## 4H hexagonal Ag
AM05 results
density of states within about 0.2 eV of the Fermi level: 0.280 states/eV per atom
mean Fermi velocity: 13.55 10⁵ m/s

## monoclinic VSnSe4 in C2/m, free-standing 2D crystal, 1-layer
LDA results
density of states within about 0.2 eV of the Fermi level: 0.493 states/eV per atom
spin polarisation near the Fermi level: 51.17 %
largest spin moment on one atom: 1.081 μB

## VO2(R), (100) facet, film thickness 11.3 Å
WC results
work function: 5.79 eV
expt.: VO2 (P21/c): work function 4.81 eV

## ZrO2 in P42/nmc, (100) surface, 5.4 Å film
RPBE results
ionization energy: 4.32 eV

## Bi3SbSeTe5 in Cm
PET-MAD-S 1.6 (machine-learned potential) results
remark: without LO-TO splitting
highest zone-center phonon frequency: 164 cm-1

## GdYSb2 in R-3m, (11-20) surface, 4.4 Å film
r2SCAN+D3(BJ) results
electron affinity: 3.77 eV

## monoclinic HfTiZrSe4Te2 in Cm
r²SCAN results
density of states within about 0.4 eV of the Fermi level: 0.203 states/eV per atom

## orthorhombic Fe2CoNi in Cmcm
PBEsol results
remark: doubtful: it includes the strain energy of another functional's geometry
formation energy: 0.05 eV/atom

## CdI2-type FeBr2, free-standing 2D crystal, 1-layer
r²SCAN results
work function: 5.22 eV

## rhombohedral Ni4AuCuSn2 in R-3m, neutral vacant gold site, 32-atom cell, chemical potentials of the pure elements
PBEsol results
formation energy: 1.05 eV

## ordered PbS0.5Se0.5, free-standing 2D crystal
LDA results
remark: doubtful
ionization energy: 4.50 eV

## tetragonal ordered Ge0.5Si0.5O2 in P-421m, (100) facet, film thickness 4.4 Å
HSE06@PBE results
electron affinity: 3.59 eV